r2SCAN meta-GGA predicts that LaMgCuAu (space group F-43m) has a density of states at the Fermi energy including spin-orbit interaction of 0.85 per eV per atom.
r2SCAN meta-GGA gives MnZnSb (space group P2<sub>1</sub>/m) a density of states at the Fermi energy including spin-orbit interaction of 0.40 per eV per atom.
r2SCAN meta-GGA gives Mn<sub>2</sub>Ni<sub>9</sub>Sb (space group P4/mmm) a density of states at the Fermi energy including spin-orbit interaction of 0.54 per eV per atom.
r²SCAN+rVV10 gives GdBi (space group Fm-3m) a density of states at the Fermi energy including spin-orbit interaction of 0.17 per eV per atom.
r2SCAN meta-GGA gives HfVMn (space group Imma) a density of states at the Fermi energy including spin-orbit interaction of 0.41 per eV per atom and a spin-orbit-corrected cohesive energy E<sub>coh</sub> of 4.82 eV/atom.
r2SCAN meta-GGA gives WPt<sub>2</sub>Ge<sub>3</sub> (space group Pmc2<sub>1</sub>) a density of states at the Fermi energy including spin-orbit interaction of 0.20 per eV per atom.
r2SCAN meta-GGA predicts that Zr<sub>6</sub>AgBi<sub>2</sub> (space group P-62m) has a density of states at the Fermi energy including spin-orbit interaction of 0.76 per eV per atom.
r²SCAN+U gives Sr<sub>2</sub>MnCmO<sub>6</sub> (space group P2<sub>1</sub>/c) a density of states at the Fermi energy including spin-orbit interaction of 0.34 per eV per atom.
r2SCAN meta-GGA predicts that La2PtCu3 (space group Fmmm) has a density of states at the Fermi energy including spin-orbit interaction of 0.76 per eV per atom and a spin-orbit-corrected cohesive energy E<sub>coh</sub> of 4.59 eV/atom.
r2SCAN meta-GGA gives YHf<sub>2</sub>Pt<sub>2</sub> (space group I4/mmm) a density of states at the Fermi energy including spin-orbit interaction of 0.68 per eV per atom and a spin-orbit-corrected cohesive energy E<sub>coh</sub> of 6.28 eV/atom.
r²SCAN+rVV10 predicts that Y<sub>2</sub>SnTe (space group R-3m) has a density of states at the Fermi energy including spin-orbit interaction of 0.16 per eV per atom.
r2SCAN meta-GGA gives Sc<sub>4</sub>ZnC<sub>2</sub>Bi (space group P-6m2) a density of states at the Fermi energy including spin-orbit interaction of 0.44 per eV per atom.
r2SCAN meta-GGA predicts that TiPtAuAl (space group F-43m) has a density of states at the Fermi energy including spin-orbit interaction of 0.60 per eV per atom.
r2SCAN meta-GGA gives UCoGa<sub>5</sub> (space group P4/mmm) a density of states at the Fermi energy including spin-orbit interaction of 0.46 per eV per atom.
r²SCAN+rVV10 gives CsLuAgTe<sub>3</sub> (space group Cmcm) a density of states at the Fermi energy including spin-orbit interaction of 0.33 per eV per atom.
r2SCAN meta-GGA gives Ti<sub>3</sub>MnIr<sub>4</sub> (space group P4/mmm) a density of states at the Fermi energy including spin-orbit interaction of 0.71 per eV per atom and a spin-orbit-corrected cohesive energy E<sub>coh</sub> of 6.15 eV/atom.
r2SCAN meta-GGA predicts that DyPtGe<sub>2</sub> (space group Immm) has a density of states at the Fermi energy including spin-orbit interaction of 0.26 per eV per atom.
r2SCAN meta-GGA predicts that CrFe2Ir3 (space group Cmmm) has a density of states at the Fermi energy including spin-orbit interaction of 0.57 per eV per atom and a spin-orbit-corrected cohesive energy E<sub>coh</sub> of 5.51 eV/atom.
r2SCAN meta-GGA predicts that CuAu<sub>5</sub>Zn<sub>8</sub> (space group I-4) has a density of states at the Fermi energy including spin-orbit interaction of 0.29 per eV per atom.
r2SCAN meta-GGA predicts that RhSn<sub>3</sub> (space group Cmce) has a density of states at the Fermi energy including spin-orbit interaction of 0.29 per eV per atom.
r2SCAN meta-GGA predicts that La<sub>2</sub>AgAu<sub>4</sub>Al<sub>3</sub> (space group P-4m2) has a density of states at the Fermi energy including spin-orbit interaction of 0.53 per eV per atom.
r2SCAN meta-GGA gives B2 scandium monoantimonide a density of states at the Fermi energy including spin-orbit interaction of 0.72 per eV per atom.
r2SCAN meta-GGA gives Hf<sub>3</sub>Zr<sub>2</sub>TaN<sub>6</sub> (space group C2/m) a density of states at the Fermi energy including spin-orbit interaction of 0.33 per eV per atom and a spin-orbit-corrected cohesive energy E<sub>coh</sub> of 7.21 eV/atom.
r2SCAN meta-GGA predicts that Pt<sub>4</sub>Zn<sub>7</sub>Ga (space group P-1) has a density of states at the Fermi energy including spin-orbit interaction of 0.26 per eV per atom.